rock-salt CsBr (#225) by MS2 (remark: doubtful: it includes the strain energy of another functional's geometry) → relative energy E_rel vs. the CsCl-type polymorph -11.57 meV per atom
L10 PdCu by RPA@r²SCAN → relative energy E_rel vs. the CsCl-type polymorph 4.06 meV per atom